First-principles data

compound & case & theory & remark & electron affinity [eV] \\
\hline
ordered In0.5Ga0.5Se & freestanding sheet, parallel-stacked bilayer, Se on top of Ga & LDA & doubtful & 4.47 \\
In2Ca2S5 & freestanding sheet & r2SCAN+D3(BJ) & - & 4.50 \\
CdBr2 & sheet, two layers, turned 180°, Br over Br & LDA & - & 4.22 \\
Po3Bi2 & freestanding sheet, bilayer, one layer rotated by 180°, Po over deeper-lying Po & r2SCAN+D3(BJ) & doubtful & 4.41 \\
PbAt2 & freestanding sheet, bilayer, one layer rotated by 180°, At over deeper-lying At & r2SCAN+rVV10 & - & 3.82 \\
SiS2 & sheet, two layers, parallel, S over S & HSE12s & - & 4.86 \\
Te2Se & freestanding sheet & mTASK & doubtful & 4.36 \\
Ga2Mg2S5 & freestanding sheet, parallel-stacked bilayer, S on top of Ga & rVV10 & - & 4.61 \\
GaSe & sheet & MVS & - & 3.24 \\
LaFI2 & freestanding sheet & r2SCAN+D3(BJ) & - & 3.67 \\
SiP & freestanding sheet, bilayer, one layer rotated by 180°, P directly above Si & r2SCAN & - & 4.53 \\
GaTeSiAs & freestanding sheet, bilayer, one layer rotated by 180°, Te directly above As & HSE12 & doubtful & 4.37 \\
HfSSe & sheet, two layers, parallel, Se over Hf & r2SCAN+D3(BJ) & doubtful & 4.97 \\
ZnSnS2 & freestanding sheet & PBEsol & doubtful & 3.35 \\
Sc2Se3 & sheet, two layers, turned 180°, Se over a deeper Se & mTASK & - & 4.29 \\
SnAt2 & sheet, two layers, turned 180°, At over At & LDA+SOC & - & 4.21 \\
MgCaSbI & freestanding sheet, 180°-twisted bilayer, I-on-I stacking & HSEsol & - & 3.56 \\
ordered Ga0.5Al0.5Se0.5S0.5 & freestanding sheet & HSE06+D3 & doubtful & 3.20 \\
Sb2SSe2 & freestanding sheet, 180°-twisted bilayer, Se-on-Se stacking & HSE06+D3 & - & 4.77 \\
NpO2F2 & freestanding sheet, parallel bilayer, O-on-O stacking & BEEF-vdW & - & 7.55 \\
HgSnSe2 & freestanding sheet, parallel-stacked bilayer with Se in the hollow position & rVV10 & doubtful & 4.53 \\
Bi2Pb2S5 & freestanding sheet, bilayer, parallel stacking, S above subsurface S & TASK & - & 4.62 \\
VSe2H & freestanding sheet, parallel-stacked bilayer, Se on top of V & HISS & - & 4.08 \\
TlCaSCl & freestanding sheet, parallel-stacked bilayer, Tl on top of Ca & HSE12s & doubtful & 6.12 \\
WSTe & sheet, two layers, parallel, S over Te & r2SCAN+D3(BJ) & doubtful & 3.06 \\
ordered Sn0.5Ge0.5Te & freestanding sheet & rSCAN & doubtful & 4.40 \\
GaInSSe2 & freestanding sheet & sX-LDA & doubtful & 4.22 \\
BSe & freestanding sheet, parallel bilayer, Se-on-Se stacking & r2SCAN+rVV10 & - & 3.00 \\
NiO2 & freestanding sheet, bilayer, one layer rotated by 180°, O directly above Ni & rVV10 & - & 7.16 \\
ZnPbSeTe & freestanding sheet, double layer, 180° relative rotation, Se facing a hollow of the other layer & vdW-DF3-opt1 & doubtful & 4.53 \\
LuOBr & freestanding sheet, parallel bilayer, Br-on-Br stacking & r2SCAN+D4 & - & 3.22 \\
Po2Bi2S & freestanding sheet, parallel-stacked bilayer, Po on top of S & r2SCAN+D3(BJ) & - & 4.35 \\